Calculated properties

## AlCr(BO3)2 (R-3), temperature: 300
Boltzmann equation in r²SCAN+U results
remark: without scattering by spins
average lattice thermal conductivity at 300 K (r2SCAN+U): 41.4 W/m·K
minimum over directions of the lattice thermal conductivity κ_l at 300 K from Boltzmann transport using r2SCAN with a Hubbard U correction: 37.20 W/m·K
ratio of maximum to minimum directional lattice thermal conductivity at 300 K from the Boltzmann transport equation with r2SCAN+U: 1.17